Simulation summary

| Crystal | Symmetry | System | Functional | Remark | Result | lab value |
|---|---|---|---|---|---|---|
| GaAl4Sb5 | R3m | - | PBEsol | doubtful | mean high-frequency relative permittivity 13.10; isotropic average of the lattice thermal conductivity tensor at 300 K 29.02 W/m-K; in-plane (⊥ c) lattice thermal conductivity at 300 K 31.55 W/m-K; c-axis lattice thermal conductivity at 300 K 23.95 W/m-K; average κ_L at 300 K (isotopically pure) 29.50 W/m-K; long-wavelength index of refraction (isotropic average) 3.619 | - |
| Rb4HCl3 | #65 | at 2 GPa | r2SCAN+D3(BJ)-ATM | - | mean high-frequency relative permittivity 2.420; long-wavelength index of refraction (isotropic average) 1.556 | - |
| Ga3AlIn2As6 | #1 | at the lattice parameters of In2AlGa3P6 | PBEsol | doubtful | mean high-frequency relative permittivity 11.82; long-wavelength index of refraction (isotropic average) 3.438 | - |
| SnSr4Te5 | #139 | uniaxial [001] strain of +1.5% | PBEsol | doubtful | mean high-frequency relative permittivity 10.73; long-wavelength index of refraction (isotropic average) 3.276 | - |
| Sc2YGaN4 | C2/m | on the lattice of Sc2InGaN4 | PBEsol | doubtful | mean high-frequency relative permittivity 10.26; long-wavelength index of refraction (isotropic average) 3.203 | - |
| ZrCdCs2O4 | #82 | - | r2SCAN | - | mean high-frequency relative permittivity 3.281; long-wavelength index of refraction (isotropic average) 1.811; birefringence Δn (n_e − n_o) -0.044 | - |
| ZnCd2BeTe4 | #160 | - | PBEsol | doubtful | mean high-frequency relative permittivity 8.634; in-plane (⊥ c) lattice thermal conductivity at 300 K 4.478 W/m-K; c-axis lattice thermal conductivity at 300 K 2.608 W/m-K; long-wavelength index of refraction (isotropic average) 2.938 | - |
| Sr3V2O8 | R-3m | -3.6% biaxial strain in the (0001) plane | PBEsol | - | mean high-frequency relative permittivity 4.047; long-wavelength index of refraction (isotropic average) 2.012; birefringence Δn (n_e − n_o) 0.004 | - |
| Cs2PoBrCl5 | #107 | ε_biax = +3% in the (100) plane, all other strains zero | PBEsol | - | mean high-frequency relative permittivity 3.201; long-wavelength index of refraction (isotropic average) 1.789 | - |
| Li2HgSe2 | I4/mmm | - | PBEsol | doubtful | mean high-frequency relative permittivity 6.318; long-wavelength index of refraction (isotropic average) 2.514 | - |
| Rb2K2SeSO6 | #156 | - | r2SCAN | - | mean high-frequency relative permittivity 2.459; long-wavelength index of refraction (isotropic average) 1.568; birefringence Δn (n_e − n_o) -0.037 | - |
| Cu2CaGeS4 | I-42m | - | PBEsol | doubtful | mean high-frequency relative permittivity 7.898; long-wavelength index of refraction (isotropic average) 2.810 | - |
| NbFr2SeICl4 | #107 | - | r2SCAN | - | mean high-frequency relative permittivity 3.427; long-wavelength index of refraction (isotropic average) 1.851 | - |
| Sc3Rb2KTe6 | #8 | - | r2SCAN | - | mean high-frequency relative permittivity 6.905; long-wavelength index of refraction (isotropic average) 2.628 | - |
| SnCd2O4 | #12 | - | EV93 | doubtful | mean high-frequency relative permittivity 4.840; long-wavelength index of refraction (isotropic average) 2.200 | - |
| SnCd2SiP4 | #82 | ε_biax = +2.4% in the (110) plane, all other strains zero | PBEsol | doubtful | mean high-frequency relative permittivity 12.45; long-wavelength index of refraction (isotropic average) 3.529 | - |
| SrTiO3 | P21/m | +3% uniaxial strain along [001] | r2SCAN+D3(BJ)-ATM | - | mean high-frequency relative permittivity 3.327; long-wavelength index of refraction (isotropic average) 1.824 | unstrained SrTiO3 (Pm-3m): electronic permittivity 6.2 (from n squared); unstrained SrTiO3 (cubic, Pm-3m): refractive index 2.409 (at 589 nm, synthetic) |
| CsAgO2 | C2/c | - | AK13 | - | mean high-frequency relative permittivity 3.520; long-wavelength index of refraction (isotropic average) 1.876 | - |
| Ga2O3 | #60 | - | r2SCAN | - | mean high-frequency relative permittivity 4.207; long-wavelength index of refraction (isotropic average) 2.051 | Ga2O3 (C2/m): refractive index 1.88 (single crystal, at 980 nm, higher of two values); Ga2O3 (β, C2/m): electronic permittivity 3.57 |
| NaCuC2 | P4/mmm | +2% biaxial strain in the (110) plane, other dimensions held | PBEsol | doubtful | mean high-frequency relative permittivity 4.628; long-wavelength index of refraction (isotropic average) 2.151 | - |
| Zn4STe3 | I-42m | - | PBEsol | doubtful | mean high-frequency relative permittivity 8.483; long-wavelength index of refraction (isotropic average) 2.913 | - |
| Sn2SrTe3 | #164 | - | PBEsol | doubtful | mean high-frequency relative permittivity 17.60; isotropic average of the lattice thermal conductivity tensor at 300 K 1.987 W/m-K; in-plane (⊥ c) lattice thermal conductivity at 300 K 1.933 W/m-K; c-axis lattice thermal conductivity at 300 K 2.094 W/m-K; average κ_L at 300 K (isotopically pure) 2.005 W/m-K; long-wavelength index of refraction (isotropic average) 4.195 | - |
| AgZn2AlS4 | I-42m | - | r2SCAN | - | mean high-frequency relative permittivity 5.407; long-wavelength index of refraction (isotropic average) 2.325; birefringence Δn (n_e − n_o) -0.031 | - |
| orthorhombic PbCsBr3 | #62 | - | HLE16 | doubtful | mean high-frequency relative permittivity 2.996; long-wavelength index of refraction (isotropic average) 1.731 | - |
| InScY2N4 | #139 | - | PBEsol | doubtful | mean high-frequency relative permittivity 11.31; long-wavelength index of refraction (isotropic average) 3.362 | - |
| ScLaLiNaTe4 | #10 | - | r2SCAN | doubtful | mean high-frequency relative permittivity 7.522; long-wavelength index of refraction (isotropic average) 2.743 | - |
| La2S2Te | #71 | - | PBEsol | - | mean high-frequency relative permittivity 6.310; long-wavelength index of refraction (isotropic average) 2.512 | - |
| K4Se3S | #156 | - | r2SCAN+D3(BJ) | - | mean high-frequency relative permittivity 3.627; long-wavelength index of refraction (isotropic average) 1.905 | - |
| Rb3ClI2 | Immm | - | r2SCAN | - | mean high-frequency relative permittivity 2.534; long-wavelength index of refraction (isotropic average) 1.592 | - |
| Al2BaS2Se2 | #66 | - | PBEsol | - | mean high-frequency relative permittivity 5.025; long-wavelength index of refraction (isotropic average) 2.242 | - |
| NbFr2SeI3Cl2 | #8 | - | r2SCAN+D3(BJ)-ATM | doubtful | mean high-frequency relative permittivity 4.007; long-wavelength index of refraction (isotropic average) 2.002 | - |
| Zn3HgCdS5 | #44 | - | PBEsol | doubtful | mean high-frequency relative permittivity 6.948; isotropic average of the lattice thermal conductivity tensor at 300 K 3.757 W/m-K; average κ_L at 300 K (isotopically pure) 3.900 W/m-K; long-wavelength index of refraction (isotropic average) 2.636 | - |